When neutral V_Zn in LaZnSi in I4̄m2 (30-atom cell, from the pure elements) is calculated with hybrid DFT (HSE06) (remark: doubtful: it includes the strain energy of another functional's geometry), the formation energy is 1.42 eV.